{"compound": "ordered In0.5Ga0.5P0.5Sb0.5", "space_group": "Pmm2, No. 25", "method": "PET-OMAD-S (machine-learned potential)", "wavenumber of the lowest-lying optical phonon at the Brillouin zone centre (negative if imaginary) [cm^-1]": 29.61}
{"compound": "AgAlSiS4", "space_group": "I-4, No. 82", "system": "-0.5% biaxial strain in the (001) plane", "method": "r²SCAN", "wavenumber of the lowest-lying optical phonon at the Brillouin zone centre (negative if imaginary) [cm^-1]": 65.20, "⟨ε_∞⟩": 4.961, "directionally averaged long-wavelength refractive index": 2.227, "n_e − n_o": -0.008}
{"compound": "Ti2Cr", "space_group": "Cmcm, No. 63", "system": "-1.5% biaxial strain in the (001) plane", "method": "r²SCAN", "wavenumber of the lowest-lying optical phonon at the Brillouin zone centre (negative if imaginary) [cm^-1]": 117.8}
{"compound": "NaRh3B", "space_group": "P6/mmm", "method": "PET-OMAD-S (machine-learned potential)", "wavenumber of the lowest-lying optical phonon at the Brillouin zone centre (negative if imaginary) [cm^-1]": 70.73}
{"compound": "ScSnSbTe4", "space_group": "R3m, No. 160", "system": "+1% uniaxial strain along [0001]", "method": "r2SCAN+rVV10", "wavenumber of the lowest-lying optical phonon at the Brillouin zone centre (negative if imaginary) [cm^-1]": 32.96}
{"compound": "Nb2W2C3", "space_group": "Imm2", "method": "PET-OMat-S (machine-learned potential)", "wavenumber of the lowest-lying optical phonon at the Brillouin zone centre (negative if imaginary) [cm^-1]": 85.79}
{"compound": "NiPt", "space_group": "R-3m", "system": "+1.5% biaxial strain in the (10-10) plane", "method": "CHGNet 0.3.0 (machine-learned potential)", "wavenumber of the lowest-lying optical phonon at the Brillouin zone centre (negative if imaginary) [cm^-1]": 42.39}
{"compound": "B2 TiRu", "space_group": "Pm-3m, No. 221", "system": "-1.5% uniaxial strain along [111]", "method": "GGA-PBEsol", "wavenumber of the lowest-lying optical phonon at the Brillouin zone centre (negative if imaginary) [cm^-1]": 228.4}
{"compound": "AgCuHgGeSe4", "space_group": "I-4, No. 82", "system": "+1% biaxial strain in the (100) plane, other dimensions held", "method": "PET-MAD-S 1.6+D3(BJ) (machine-learned potential)", "wavenumber of the lowest-lying optical phonon at the Brillouin zone centre (negative if imaginary) [cm^-1]": 22.35}
{"compound": "Ag2CaGeCl6", "space_group": "R3", "method": "GGA-PBEsol", "wavenumber of the lowest-lying optical phonon at the Brillouin zone centre (negative if imaginary) [cm^-1]": 38.54, "⟨ε_∞⟩": 4.287, "directionally averaged long-wavelength refractive index": 2.071, "n_e − n_o": -0.025}
{"compound": "RhCu2", "space_group": "P-62m, No. 189", "method": "GGA-PBEsol", "wavenumber of the lowest-lying optical phonon at the Brillouin zone centre (negative if imaginary) [cm^-1]": -40.90}
{"compound": "Ru2Al3", "space_group": "I4/mmm, No. 139", "system": "+3.38% shear strain between [100] and [001]", "method": "PET-MAD-S 1.6 (machine-learned potential)", "wavenumber of the lowest-lying optical phonon at the Brillouin zone centre (negative if imaginary) [cm^-1]": 145.7}